{"compound": "Ca₂Mg₃Pd₂ intermetallic", "space_group": "C2/m", "method": "r2SCAN", "L*": 88, "a* (CIELAB colour)": 1, "b*": 14, "C* value in CIELAB color space": 14}
{"compound": "calcium lanthanum bismuth telluride (CaLaBiTe)", "space_group": "R3m", "method": "r²SCAN+rVV10", "5d-projected electron count per La site in the occupied bands": 1.9, "4f-projected electron count per La site in the occupied bands": 0.2, "mean energy of the filled lanthanum 4f states measured from the valence band edge [eV]": -1.15, "6s-projected electron count per Bi site in the occupied bands": 1.7, "mean energy of the filled bismuth 6s states measured from the valence band edge [eV]": -9.81, "6p-projected electron count per Bi site in the occupied bands": 4.2}
{"compound": "ZrPd₂Zn₃ intermetallic", "space_group": "P4mm", "method": "r2SCAN", "volume [Å³/atom]": 15.5}
{"compound": "ScIr2Al2", "space_group": "P4/mbm", "method": "r2SCAN", "DOS at EF [per eV per atom]": 0.44}
{"compound": "C₂₄H₂₈B₂CaN₁₆O₂", "space_group": "P-1", "method": "HSE06", "computed bandgap energy [eV]": 5.47}
{"compound": "C₁₆H₁₂CdN₆S₄", "space_group": "P2₁/c", "method": "r²SCAN+rVV10", "shear modulus G [GPa]": 6.5, "modulus of elasticity in tension [GPa]": 17.0, "Poisson's ratio ν": 0.31, "ρ [g/cm3]": 1.82, "bulk modulus B [GPa]": 14.9, "elastic anisotropy (universal index)": 1.0}
{"compound": "RbGaUBr6", "space_group": "P-31c", "method": "r²SCAN+U", "valence-band hole effective mass within the ab plane [mₑ]": 3.5}
{"compound": "silver iridium vanadium oxide (AgIrVO₆)", "space_group": "P-31c", "method": "r2SCAN", "largest sphere-integrated spin magnetic moment [Bohr magnetons]": 0.82}